compound & space group & functional & result \\
\hline
cesium sodium beryllium hydride Cs$_{3}$NaBe$_{2}$H$_{8}$ & P$\bar{3}$m1 & r2SCAN & E$_{f}$ -0.34 eV atom⁻¹ \\
BaAg$_{2}$Zn$_{4}$ intermetallic & I4/mmm & r2SCAN & Bader partial charge averaged over Ba sites 1.11 e; Bader partial charge averaged over Ag sites -0.31 e; Bader partial charge averaged over Zn sites -0.12 e \\
titanium telluride Ti$_{5}$Te & P$\bar{6}$2m & r2SCAN & ratio of absorption cross-section to particle volume for a small sphere suspended in water at wavelengths of 400 to 700 nm 11 μm²/μm³; ratio of absorption cross-section to particle volume for a small sphere suspended in water at wavelengths of 700 to 1350 nm 4.1 μm²/μm³ \\
Y$_{4}$GaCBi & Cmcm & r2SCAN & EFG V$_{zz}$ (Ga) -3.23 ×10²¹ V/m²; electric field gradient asymmetry η at the gallium nucleus 0.06; magnitude of the Ga quadrupole coupling constant 13.4 MHz; highest nuclear quadrupole resonance frequency of gallium 6.68 MHz; EFG V$_{zz}$ (C) 1.08 ×10²¹ V/m²; electric field gradient asymmetry η at the carbon nucleus 0.15 \\